With HSE, we obtain for a Si dangling bond (backed by three Si) near the interface of SiO2 on Si(001) under 1.5% biaxial tension (0.9 Å into the Si from interface 2, Fermi level at the VBM of Si, against H2 molecules) (remark: one site in one model; not checked against measurements) a formation energy starting from the H-saturated site, charge state q = +1 of 1.29 eV, a formation energy starting from the H-saturated site, charge state q = 0 of 1.10 eV and a formation energy starting from the H-saturated site, charge state q = -1 of 1.97 eV. With HISS, we obtain for a Si dangling bond (backed by three O) near the interface of nitrided SiO2 on Si0.75Ge0.25(110) strained to Si (6.1 Å into the amorphous SiO2 from interface 1, Fermi level at the VBM of Si0.75Ge0.25, against H2 molecules) (remark: one site in one model; not checked against measurements) a formation energy starting from the H-saturated site, charge state q = +1 of 1.73 eV, a formation energy starting from the H-saturated site, charge state q = 0 of 2.02 eV and a formation energy starting from the H-saturated site, charge state q = -1 of 4.28 eV.